DFT results

formula, symmetry, theory, ΔEf [eV atom⁻¹]
CoCuSb2, P-3m1, DFT-r2SCAN, 0.0
Mg2Pt5Si3, Cmc21, DFT-r2SCAN, -0.8
La5Ni, Cmcm, DFT-r2SCAN, 0.0
Cs2RbBr3, Immm, r²SCAN+rVV10, -2.0
ordered BaSn1.5Ge0.5, Pmm2, DFT-r2SCAN, -0.6
CaZnSi, P63/mmc, DFT-r2SCAN, -0.5
MgIn2Sn, Cmmm, DFT-r2SCAN, 0.0
SrCuMg30O32, P4/mmm, r²SCAN+U, -2.9
Sr3Ag4In2, C2/m, DFT-r2SCAN, -0.4
CuAuSe3, Pnma, DFT-r2SCAN, -0.1
CaNiF4, C2/c, r²SCAN+U, -3.2
IrPd5Zn6, Cmmm, DFT-r2SCAN, -0.5
ScIn5, Cmmm, DFT-r2SCAN, -0.2
MgCo6GaC2, Fm-3m, DFT-r2SCAN, 0.0
ordered Ta0.25Nb0.75C, Cmmm, DFT-r2SCAN, -0.7
WMo2Cr, P4/mmm, DFT-r2SCAN, 0.1